{"formula": "gaseous Mg(OH)(acac)⁻", "case": "doublet, anion of: (acetylacetonato)(hydroxo)magnesium", "xc": "ωB97X-D3(BJ)", "shortest centre–ligand Mg–O bond distance [Å]": 1.865, "maximum centre-to-ligand Mg–O distance [Å]": 1.902, "min ∠O-Mg-O [degrees]": 103, "widest O–Mg–O angle [degrees]": 129}
{"formula": "gaseous Mg(OH)(hfac)", "case": "name: (hexafluoroacetylacetonato)(hydroxo)magnesium", "xc": "ωB97X-D3(BJ)", "shortest centre–ligand Mg–O bond distance [Å]": 1.759, "maximum centre-to-ligand Mg–O distance [Å]": 1.958, "min ∠O-Mg-O [degrees]": 90, "widest O–Mg–O angle [degrees]": 135}